DFT results

compound & symmetry & theory & K_0 [GPa] \\
\hline
Y2Cu3Ga & Cm & PBEsol & 92 \\
Pb2TiSe2S2 & Fmm2 & PBEsol & 32 \\
TiVS4 & P2/m & rVV10 & 42 \\
CaZn3Au4 & P4/mmm & PBEsol & 102 \\
LaAg5 & F-43m & HSE06 & 75 \\
B4P2AsSb & Amm2 & GFN1-xTB (tight binding) & 146 \\
Zr2SSeTe2 & P3m1 & rVV10 & 32 \\
Sn2Pb2CGe3 & Pmm2 & LDA & 62 \\
Hf2RhAu & P4/mmm & PBEsol & 167 \\
MnFe3 & Pm-3m & PET-OMAD-S (machine-learned potential) & 289 \\
HfZrLiZn & P4mm & PET-OMat-S (machine-learned potential) & 78 \\
HfTiGeSi3 & C2 & PET-OMat-S (machine-learned potential) & 128 \\
BaZnAsH & P3m1 & PBEsol & 53 \\
Pb3Sn3S2Se4 & P-3m1 & rev-vdW-DF2 & 49 \\
LaYPtZn & Amm2 & PBEsol & 75 \\
BeHgCd2S4 & R3m & HSE06 & 63 \\
Nb4CuSn & I422 & SevenNet-0 (machine-learned potential) & 196 \\
Ga2Al2BSb5 & R3m & PET-OMat-S (machine-learned potential) & 52 \\
Y2RuPdZn & Imm2 & PET-OMat-S (machine-learned potential) & 96 \\
W2RuCuAl8 & P312 & PBEsol & 151 \\
InGaAl2N4 & Cm & PBEsol & 178 \\
MgLaCo2P2 & P-3m1 & PET-OMat-S (machine-learned potential) & 112 \\
Y6Zn2Al3In & I4mm & PBEsol & 68 \\
Mg2SnGeAs3P & P1 & PBEsol & 56 \\
NbMo3 & Fm-3m & rev-vdW-DF2 & 248 \\
YScCSe & P-6m2 & PBEsol & 113 \\
MgSn3Se4 & Cmmm & PBEsol & 58 \\
Cd3HgZn2Te3Se3 & Cm & Stillinger-Weber (force field) & 53 \\
ZnPI & Cmcm & rVV10 & 30 \\
CsRb2CeCl6 & R3 & PBEsol & 14 \\
InGa2Sb3 & I-4m2 & PET-OMAD-S (machine-learned potential) & 45 \\
ZnIr2S4 & Fd-3m & PET-OMAD-S (machine-learned potential) & 113 \\